First-principles data

r2SCAN, of the electrons alone, at long wavelengths run on rhombohedral silver tricyanomethanide (space group R-3c, No. 167) finished: refractive index = 1.914, birefringence = 0.391
r2SCAN meta-GGA run on orthorhombic CaSn (space group Cmcm, No. 63) finished: ratio of the second-greatest to the greatest of the three principal plasma energies = 0.96
r2SCAN meta-GGA run on orthorhombic zirconium diphosphide (space group Pnma, No. 62) finished: share of sunlight that a flat surface absorbs = 51 %, plasmonic quality −ε1/ε2 at 633 nm = 0.00, reflectance at 633 nm = 46 %, contrast of the reflectance between polarisations at 633 nm = 4 points, ratio of the second-greatest to the greatest of the three principal plasma energies = 0.96
r2SCAN meta-GGA run on cubic Zr2RuPd (space group Fm-3m, No. 225) finished: energy of formation = -0.6 eV/atom
r2SCAN's bands fitted to HSE06's (with spin-orbit coupling) run on rhombohedral KLi2Cu3As2 (space group R-3m, No. 166), temperature: 600, bands: hse06, doping: 20 finished: band gap of the bands used, in HSE06 with spin-orbit coupling, negative for an overlap = 0.74 eV
r2SCAN meta-GGA run on tetragonal Mg2Pt4Si (space group I4/mmm, No. 139) finished: net moment = 0.0 μB/atom
r2SCAN meta-GGA run on Li2TaNbO6 (space group R3) finished: density = 5.71 g/cm³, energy above competing phases = 43 meV/atom, cohesive energy = 6.29 eV/atom
r2SCAN meta-GGA run on monoclinic ZnSe6 (space group C2, No. 5) finished: density = 5.02 g/cm³, energy above competing phases = 93 meV/atom, cohesive energy = 2.53 eV/atom
r2SCAN+D4 run on Hg2SCN (space group C2/m) finished: volume = 22 Å³/atom
PBEsol, of the electrons alone run on tetragonal lithium tetrafluoroborate (space group I4_1/amd, No. 141) finished: refractive index = 1.389, birefringence = 0.012
HSE06 hybrid DFT run on trigonal Mg2WTe2Cl4 (space group P3m1, No. 156) finished: computed least direct gap = 1.33 eV
r2SCAN meta-GGA run on rhombohedral LiCaLaIr3 (space group R3m, No. 160) finished: density = 11.53 g/cm³, energy above competing phases = 48 meV/atom, cohesive energy = 5.34 eV/atom, states at Fermi level = 0.73 per eV per atom
GGA-PBE run on orthorhombic copper monosulfide (space group Cmcm, No. 63) finished: density = 4.62 g/cm³, energy above competing phases = -25 meV/atom, cohesive energy = 3.49 eV/atom, states at Fermi level = 0.30 per eV per atom; vs experiment: CuS (P63/mmc): density = 4.68 g/cm³, cohesive energy = 668 kJ/mol (heats of formation)
r2SCAN, from the optical spectrum run on trigonal Pt3Ga2Al3Si (space group P3m1, No. 156) finished: plasma energy of the free electrons = 6.68 eV
r2SCAN meta-GGA run on Ho3AlC (space group Pm-3m) (remark: 4f moments left out) finished: net moment = 0.0 μB/atom
r2SCAN meta-GGA run on rhombohedral RbBiO2 (space group R-3m, No. 166) (remark: without LO-TO splitting) finished: top optical phonon = 396 cm-1
HSE06 hybrid DFT run on rhombohedral Pb2InSbO6 (space group R3, No. 146) finished: net moment = 0.0 μB/atom
GGA-PBEsol run on rhombohedral Ca2ZnAl3 (space group R-3m, No. 166) finished: energy of formation = -0.3 eV/atom
r2SCAN meta-GGA run on Na3AsS4 (space group Cmc21) (remark: without LO-TO splitting) finished: top optical phonon = 452 cm-1
HSE06+D3 run on SnSi (space group P63mc) finished: static permittivity = 13
r2SCAN with independent particles and HSE06's gap, where absorption reaches 1 per μm run on tetragonal cesium trifluoride (space group I4/mcm, No. 140) (remark: by direct transitions alone, 0.05 eV above the indirect gap) finished: photon energy at which absorption reaches 1 per μm = 4.50 eV
r2SCAN meta-GGA run on InAlSiO4 (space group Pna21) finished: cohesive energy = 5.81 eV/atom
r2SCAN+rVV10 run on orthorhombic SrAgO2 (space group Cmcm, No. 63) finished: net moment = 0.0 μB/atom
r2SCAN+rVV10 run on orthorhombic RbBiHgSe3 (space group Cmcm, No. 63) finished: density = 6.74 g/cm³, energy above competing phases = 17 meV/atom, cohesive energy = 2.72 eV/atom
r2SCAN meta-GGA run on CuTaCl6 (space group R-3) finished: net moment = 0.0 μB/atom
r2SCAN meta-GGA run on rock-salt niobium monocarbide (space group Fm-3m, No. 225) finished: logarithmic mean energy of the phonons that couple in r2SCAN = 24.8 meV, London penetration depth without defects in r2SCAN = 36 nm, coherence length without defects in r2SCAN = 33 nm, spread of the superconducting gap over the Fermi surface in r2SCAN = 28 %, product of λ and the phonons' mean square energy in r2SCAN = 1353 meV²
the Bethe-Salpeter equation (on r2SCAN's bands, from G0W0's gap) run on SnWO4 (space group P21/c), gap: G0W0 finished: computed photon energy of the first bright exciton (counted from G0W0's gap) = 3.30 eV
r2SCAN meta-GGA run on tetragonal LiSr2PdH6 (space group P4/mmm, No. 123) finished: energy of formation = -0.5 eV/atom
HSE06 hybrid DFT run on cubic elpasolite Rb2NaLuF6 finished: computed band gap = 8.7 eV
r2SCAN meta-GGA run on orthorhombic Li7Sn2 (space group Cmmm, No. 65) finished: net moment = 0.0 μB/atom
r2SCAN+rVV10, from the optical spectrum run on hexagonal SrGaSi (space group P-6m2, No. 187) finished: plasma energy of the free electrons = 4.14 eV
r2SCAN meta-GGA run on alpha-sodium hydroxide finished: electronic permittivity = 2.25